DFT results

DFT (r2SCAN) run on RuFe3Zn4 in P4/mmm, on the lattice of RuFe3Al4 (remark: doubtful: it relaxed to a cell whose proportions differ from the given one's by over 8%) finished: magnetization M = 1.06 μB per atom
DFT (r2SCAN) run on CGe₄Si₃ in No. 160, -1.5% (112̄0) biaxial strain finished: volume per atom = 18.6 Å³ per atom